crystal & symmetry & case & method & remark & result & observed \\
\hline
rutile SnO2 & P42/mnm & Se substituting for O, 3.12% Se & r2SCAN+D3(BJ)-ATM & doubtful: the cell isn't fully relaxed & calculated largest gap near E$_F$ 1.010 eV; calculated energy gap between occupied and unoccupied states 1.010 eV & undoped SnO2 (rutile, P42/mnm): band gap 3.5 eV \\
Mg3ZnO4 & Imm2 & (100) surface, 5.2 Å film & mBEEF & doubtful: it includes the strain energy of another functional's geometry & surface energy 1.2 J/m² & - \\
RbKOsO$_2$F$_4$ & Cm & - & DFT (LDA) & - & m$_e$* 3.93 m₀ & - \\
HfS$_2$ & I4$_1$/amd & - & hybrid DFT (HSE06) & - & calculated largest gap near E$_F$ 1.265 eV; calculated energy gap between occupied and unoccupied states 1.265 eV & HfS2 (phase not stated): band gap 2.0 eV (bulk) \\